Calculated properties

r2SCAN on r2SCAN+rVV10 geometries gives an O atom (bonded to H and C, and to Hf of the surface; donating an H bond to O) of intact adsorbed iPrOH on hydroxyl-terminated monoclinic HfO2 (-111) (terminal OH: 2.3 nm⁻², bridging OH: 2.3 nm⁻², H2O: 2.3 nm⁻²) (surface concentration Γ = 0.76 nm⁻²) a Bader atomic charge q(O) in the electronic ground state of -1.26 e, an O Bader charge (core-hole state, incl. hole charge) of -0.79 e and a screening electrons gained by the adsorbate with the core hole (Bader count, which overstates charge transfer) of 0.17. r2SCAN on r2SCAN+rVV10 geometries gives an O atom (bonded to C and Hf; O-C 1.42 Å, O-Hf 1.94 Å) of intact adsorbed Hf(OtBu)4 on amorphous Al2O3 with 7.2 OH groups/nm² (surface concentration Γ = 0.45 nm⁻²) (remark: one small patch, and a learned potential made the glass; the surface is metastable, as it has a lower form; partly dissociated, with a bond stretched by over 18%; a bond of the surface opens) a Bader atomic charge q(O) in the electronic ground state of -1.22 e, an O Bader charge (core-hole state, incl. hole charge) of -0.72 e and a screening electrons gained by the adsorbate with the core hole (Bader count, which overstates charge transfer) of 0.10. r2SCAN on r2SCAN+rVV10 geometries gives a surface O atom (bonded to 3 Zn; 2.7 Å below the adsorbate-free surface's top heavy atom) beside intact adsorbed iPrOH on fluorinated wurtzite ZnO(10-10), with 11.9 F per nm² (coverage 0.75 per nm²) (remark: the surface is metastable, as it has a lower form; a bond of the surface opens) a Bader atomic charge q(O) in the electronic ground state of -1.24 e and an O Bader charge (core-hole state, incl. hole charge) of -0.77 e.